rock-salt InN (space group Fm-3m), (001) surface, 7.0 Å film by DFT-PBE (remark: doubtful: it includes the strain energy of another functional's geometry) → surface energy per unit area 0.67 J/m2
orthorhombic PdNiGe2 (space group Pmn2_1), (010) surface, 11.2 Å thick by DFT-PBEsol → surface energy per unit area 1.68 J/m2
wurtzite aluminum monophosphide, (11-20) surface, 7.7 Å thick by MACE-MPA-0+D3(BJ) (machine-learned potential) → surface energy per unit area 1.02 J/m2
MgZn2S3 (space group R3m), (11-20) surface, 7.7 Å film by PET-OMat-S+D3(BJ) (machine-learned potential) → surface energy per unit area 0.65 J/m2
beta-trisilicon tetranitride, (0001) surface, 4.4 Å thick by CHGNet 0.3.0 (machine-learned potential) → surface energy per unit area 2.26 J/m2; vs experiment: Si3N4 (phase not stated): mean surface energy 1.8 J/m² (clean powder)
hexagonal gallium monophosphide, (10-10) surface, 9.9 Å thick by DFT-r2SCAN (remark: doubtful: it includes the strain energy of another functional's geometry) → surface energy per unit area 0.78 J/m2; vs experiment: GaP (zinc-blende, F-43m): surface energy 1.9 J/m² ((110) face)
rhombohedral ScTaC2 (space group R-3m), (11-20) surface, 9.6 Å thick by DFT-PBE → surface energy per unit area 3.08 J/m2
tetragonal KMgBi (space group P4/nmm), (100) surface, 12.2 Å thick by DFT-r2SCAN → surface energy per unit area 0.44 J/m2